HSE predicts that Mn3Fe2O2F8 (space group Pnnm) has an average altermagnetic spin splitting (HSE06) of 0.000 eV.

r2SCAN+rVV10 predicts that lithium indium chloride (space group C2/m) has a D_calc of 2.87 g/cc, an energy above the lowest-energy combination of other phases of 24 meV atom⁻¹ and a cohesion energy of 3.37 eV per atom.

HSE gives lithium orthoniobate (space group P6_3mc) a theoretical band gap of 6.96 eV.

GGA-PBE predicts that Gd2CS (space group P6_3/mmc) has a formation energy from the elements of -1.20 eV per atom.

r²SCAN predicts that ScNi4Be (space group Cmmm) has a D_calc of 6.74 g/cc, an energy above the lowest-energy combination of other phases of 53 meV atom⁻¹, a cohesion energy of 4.77 eV per atom and a density of states at the Fermi energy of 0.62 per eV per atom.

r2SCAN+rVV10 predicts that Rb2Tl2Al3F13 (space group P2/m) has a V/N of 15.7 Å3/atom.

HSE gives Ca2BeP2 (space group I-42d) a theoretical minimum direct band gap of 1.78 eV and a D_calc of 2.55 g/cc.

r2SCAN+U predicts that iron(II) bromide (space group C2/m) has a theoretical minimum direct band gap of 2.75 eV.

HSE predicts that wakefieldite (yttrium orthovanadate) has a theoretical minimum direct band gap of 4.50 eV. In experiments on it, the band gap is 3.8 eV.

r²SCAN gives K4RuO4 (space group I4/m) a D_calc of 3.28 g/cc, an energy above the lowest-energy combination of other phases of -23 meV atom⁻¹ and a cohesion energy of 3.76 eV per atom.

DD-r2SCANH predicts that Be4Si2O7(OH)2 (space group Imm2) has a theoretical band gap of 9.52 eV.

r2SCAN+rVV10 gives Li3ScBi2 (space group Pn-3m) a D_calc of 5.36 g/cc, an energy above the lowest-energy combination of other phases of 61 meV atom⁻¹ and a cohesion energy of 3.00 eV per atom.

r2SCAN+rVV10 gives TaNSe (space group R-3m) a V/N of 16.5 Å3/atom.

r²SCAN gives InIr3S6 (space group P2) a K_0 of 148 GPa.

r²SCAN gives Zr5Pb3Se (space group P63/mcm) a D_calc of 9.55 g/cc, an energy above the lowest-energy combination of other phases of -37 meV atom⁻¹, a cohesion energy of 5.06 eV per atom and a density of states at the Fermi energy of 0.35 per eV per atom.

r2SCAN+rVV10 gives KMo4O12 (space group Cmm2) a total magnetic moment per atom of 0.00 μB/atom.